First-principles data

r²SCAN+rVV10 with HSE06 band edges gives Sb(0001) on YOF(0001) (rhombohedral oxyfluoride structure) an electron barrier of 3.34 eV. r²SCAN+rVV10 with HSE06 band edges predicts that an I4/mmm Ca4As2O(001)/F-43m ZnS(110) stack has a valence offset (film less substrate) of 1.34 eV and a conduction offset (film less substrate) of -0.20 eV.